## Zr8BaTe9 [P-6m2]
r²SCAN results
mass density: 7.23 g/cm^3
E_hull (compound itself excluded from the hull): 94 meV per atom
E_coh: 4.84 eV/atom
N(EF): 0.25 per eV per atom

## AgThCsPo3 [P2_1/m]
r²SCAN+rVV10 results
V/N: 41 A^3/atom